DFT results

With DD-r2SCANH with spin-orbit coupling, we obtain for AsCsMoO₆ (Fddd, orthorhombic) a computed band gap of 5.8 eV.
Calculations on Au₂O₁₆S₄Sr (C2/c, monoclinic) with HSE06 yield a computed band gap of 3.5 eV.